Hf4CN3 (Pm-3m), (100) surface, ending in Hf2N2 over Hf2CN and, on the other side, ending in Hf2CN over Hf2N2
functional: r2SCAN
mean surface energy: 1.69 J/m²
mean tensile surface stress averaged over directions: 3.8 N/m

GeSiO4 (0001) surface (No. 152), O-terminated, with Si beneath and, on the other side, O-terminated, with Ge beneath
functional: r2SCAN
mean surface energy: 1.33 J/m²
filled surface states above valence top: 1.74 eV
mean tensile surface stress averaged over directions: -1.8 N/m

Cu3Mn (110) surface (No. 221), MnCu-terminated, with 2 Cu beneath and, on the other side, terminated by 2 Cu, with MnCu beneath
functional: r2SCAN
mean surface energy: 1.71 J/m²
mean tensile surface stress averaged over directions: 1.4 N/m

AgCu4Dy (100) surface (No. 216), terminated by a half layer of Cu, with Ag beneath and, on the other side, terminated by a half layer of Cu, with Dy beneath
functional: r2SCAN
mean surface energy: 1.55 J/m²
mean tensile surface stress averaged over directions: 1.2 N/m